DFT results

BaAg2TlSe4 (I-42m) by GGA-PBEsol (remark: without LO-TO splitting) -> maximum zone-center phonon frequency (no LO-TO splitting) 191 cm⁻¹
Al3Ga5N4P4 (R3m, no. 160) by SevenNet-0 (machine-learned potential) (remark: without LO-TO splitting) -> maximum zone-center phonon frequency (no LO-TO splitting) 625 cm⁻¹